{"formula": "interstitial carbon near the 4H-SiC(11-20)/SiO2 interface", "case": "interface 2, site 0.7 Å inside 4H-SiC, bonding (1C, 3Si) at +2 and (1C, 3Si) at -2", "xc": "HISS", "remark": "one site in one model; a metastable level in HSE06; includes a wider rearrangement of the stack; the defect moves or rebonds away from this site; not converged with the cell's size; the same calculation in HSE06 missed its lab check", "0/-1 CTL referenced to the 4H-SiC VBM [eV]": 3.25, "-1/-2 CTL referenced to the 4H-SiC VBM [eV]": 2.52}